Calculated properties

We ran r²SCAN on Ni4TiHf2Si4 in Immm and found that its shear modulus is 118 GPa, its elastic modulus (E) is 292 GPa, its Poisson ratio (ν) is 0.24, its D_calc is 8.37 g/cm^3, its bulk modulus (K) is 186 GPa and its Ranganathan–Ostoja-Starzewski anisotropy index is 0.07.
We ran r²SCAN on PtRh2Fe3 in P4/mmm and found that its Bader volume averaged over Fe sites is 10.1 Å^3, its Bader volume averaged over Rh sites is 16.1 Å^3 and its Bader volume averaged over Pt sites is 18.1 Å^3.
When ZrV3C in Pnma is calculated with r²SCAN, the volume-normalised absorption cross-section of a small spherical particle in water over 400–700 nm is 11 μm²/μm³ and the volume-normalised absorption cross-section of a small spherical particle in water over 700–1350 nm is 4.6 μm²/μm³.
We ran HSE on IrAgF6 in R-3 and found that its calculated bandgap energy is 1.4 eV.
When Ga4Pd2RuLa in R-3m is calculated with r²SCAN, the electric field gradient (EFG) Vzz at lanthanum nuclei is 7.54 ×10²¹ V/m², the ηQ(La) is 0.00, the absolute value of eQV_zz/h at the lanthanum nucleus is 37.6 MHz, the highest-frequency La NQR line is 8.05 MHz, the electric field gradient (EFG) Vzz at ruthenium nuclei is -0.67 ×10²¹ V/m² and the ηQ(Ru) is 0.00.
We ran HSE on Ni3BrCl7 in Cm and found that its maximum absolute site-projected moment within Ni spheres is 1.65 Bohr magnetons, its maximum absolute site-projected moment within Cl spheres is 0.16 Bohr magnetons and its maximum absolute site-projected moment within Br spheres is 0.15 Bohr magnetons.
When Sn2Sc6O in P-3m1 is calculated with r²SCAN, the scandium 3d density of states at the Fermi energy per eV per scandium atom is 0.74, the tin 5s density of states at the Fermi energy per eV per tin atom is 0.004, the tin 5p density of states at the Fermi energy per eV per tin atom is 0.084 and the oxygen 2p density of states at the Fermi energy per eV per oxygen atom is 0.027.
When Rh3SrGe2 in P6/mmm is calculated with r²SCAN, the ε2^inter(3 eV) is 8.2 and the ε2^inter(5 eV) is 6.6.
When Fe3MnW2 in R-3m is calculated with r²SCAN, the Bader volume averaged over W sites is 16.4 Å^3, the Bader volume averaged over Mn sites is 10.7 Å^3 and the Bader volume averaged over Fe sites is 11.2 Å^3.
When Ir3Ru2Y2B4 in Fmmm is calculated with r²SCAN, the DOS at the Fermi level (SOC included) is 0.54 per eV per atom and the cohesive energy Ec including the spin-orbit interaction is 6.60 eV per atom.
When PtRhLa in P-6m2 is calculated with r²SCAN, the V/N is 22 A^3/atom.
We ran r²SCAN on IrInGa in Pnma and found that its E_form is -0.4 eV per atom.
We ran r²SCAN on ZnAuSc4C2 in P-6m2 and found that its g(EF) is 0.36 per eV per atom.
We ran r²SCAN on Sc6SiS5 in C2/m and found that its bulk modulus B0 is 98 GPa.
When TaGdC2 in R-3m is calculated with r²SCAN, the average net Bader charge per Gd atom is 1.61 e, the average net Bader charge per Ta atom is 2.08 e and the average net Bader charge per C atom is -1.85 e.
We ran r²SCAN on Au5Mn3 in P4/mmm and found that its unscreened plasma frequency is 5.15 eV, its r.m.s. Fermi speed is 7.23 ×10⁵ m/s, its electrical resistivity times electron MFP is 14.1 ×10⁻¹⁶ Ω m², its ωp,min is 3.51 eV, its maximum plasma energy ħω_p is 5.80 eV and its figure of merit ρλ along the optimal transport axis is 11.5 ×10⁻¹⁶ Ω m².
We ran r2SCAN+rVV10 on Y4SbTe3 in I4/mmm and found that its ε2^inter(3 eV) is 5.5 and its ε2^inter(5 eV) is 9.9.
We ran r²SCAN on VTiGeC in P-3m1 and found that its ε2^inter(3 eV) is 16 and its ε2^inter(5 eV) is 15.
When Zn6CaSr2 in P6/mmm is calculated with r²SCAN (remark: metallic, and in good metals electrons carry most of the heat), the K/G is 2.51, the longitudinal sound velocity vL is 3.63 km/s, the transverse speed of sound is 1.85 km/s, the mean sound speed is 2.08 km/s, the Debye temperature is 214 K and the glass limit of κ_lat is 0.49 W m⁻¹ K⁻¹.
We ran r²SCAN on InCoMn2C in P4/mmm and found that its E_form is 0.0 eV per atom.
We ran r²SCAN on ZnAgYF6 in P-31c and found that its Ag 4d orbital occupancy per atom is 10, its silver 4d band centre (filled states only, valence band top at zero) is -0.57 eV, its Y 4d orbital occupancy per atom is 0.9, its yttrium 4d band centre (filled states only, valence band top at zero) is -4.63 eV, its Zn 3d orbital occupancy per atom is 10 and its zinc 3d band centre (filled states only, valence band top at zero) is -4.43 eV.
We ran r2SCAN+rVV10 on Ba3Ag3InTe6 in Cmc21 and found that its calculated bandgap energy is 1.0 eV.
When Ga3CuPt4La2 in P-4m2 is calculated with r²SCAN, the real relative permittivity (n² − k²) at 633 nm is -6.5 and the Im(ε) at 633 nm is 16.
When CoK2Cl2F2 in C2/m is calculated with r2SCAN+U, the valence band effective density of states Nv at room temperature is 9.1e+20 cm⁻³, the E(VB) − E(VB−1) in the spin channel of the valence-band maximum is 0.35 eV and the energy distance to the opposite-spin VBM is 0.34 eV.